When Mg3Sn2ZnO6 in P4mm (at 4.5 GPa) is calculated with DD-r2SCANH, the calculated smallest direct gap is 3.012 eV.
We ran evGW0@r2SCAN on Al₅AsSb₄ in I-4 and found that its calculated band gap is 1.8 eV.
We ran r2SCAN+D3(BJ) on HgIrF6 in R-3 and found that its largest spin moment on one atom is 0.599 μB.
We ran PBEsol+SOC on PdNaSb in P6₃/mmc (remark: doubtful: it includes the strain energy of another functional's geometry) and found that its formation energy is -0.4 eV per atom.
When Pb2Hg2ZnSe5 in I-4m2 is calculated with r²SCAN, the volume is 32 Å³ per atom.
We ran SevenNet-0 (machine-learned potential) on InCo₂Nb₂ in P4/mbm and found that its elastic constant C44 is 35.38 GPa, its Poisson's ratio (Hill average) is 0.406, its longitudinal speed of sound in a polycrystal is 4.828 km/s, its transverse speed of sound in a polycrystal is 1.924 km/s and its elastic Debye temperature is 260.3 K.
When Al₂PdF₅ in P4/mmm is calculated with OFR2 (remark: doubtful: it includes the strain energy of another functional's geometry), the formation energy is -1.1 eV per atom.
We ran MACE-MPA-0 (machine-learned potential) on Ni₇Fe₂ in P-31m and found that its volume is 11 Å³ per atom.
We ran r²SCAN on AgCs₂Cl in Cmcm and found that its volume is 45 Å³ per atom.
We ran GGA-PBEsol on AlNaAsH in P6₃mc and found that its mean electron effective mass is 0.33 electron masses.
We ran HSE on CdSn4Se5 in I4/m (-0.75% biaxial strain in the (001) plane) and found that its calculated smallest direct gap is 0.364 eV.
We ran MS-PBEl on CoNa₅SeO₂ in P4/mmm and found that its net magnetic moment is 0.2 μB per atom.